First-principles data

Cu3Au-type TiIr3 / HSE06 hybrid DFT / N(E) within ~0.2 eV of E_F: 0.494 states/eV per atom / mean Fermi velocity ⟨v_F⟩: 5.661 10⁵ m/s
barium magnesium copper phosphide BaMgCu2P2 [P-3m1, trigonal], +0.5% biaxial strain in the (11-20) plane / optB86b-vdW / N(E) within ~0.2 eV of E_F: 0.118 states/eV per atom